r²SCAN+rVV10 gives Co_Ni in tetragonal LaSc₂Ni (P4/mmm) (1 in 8) a near-Fermi-level density of states (DOS, window half-width ≈ 0.4 eV) of 1.027 states/eV per atom.
optB88-vdW predicts that Ag substituting for Ti in γ-TiAl (P4/mmm) (1 in 16) has a near-Fermi-level density of states (DOS, window half-width ≈ 0.4 eV) of 0.856 states/eV per atom.
r2SCAN predicts that SrAgVTe3 (P21/m) has a near-Fermi-level density of states (DOS, window half-width ≈ 0.4 eV) of 0.507 states/eV per atom, an electron spin polarization in an energy window around E_F of 75.54 % and a largest single-site spin moment (m_max) of 2.420 μB.
PBEsol predicts that La substituting for Ba in BaAgSi (P213) (1 in 8) has a near-Fermi-level density of states (DOS, window half-width ≈ 0.4 eV) of 0.481 states/eV per atom.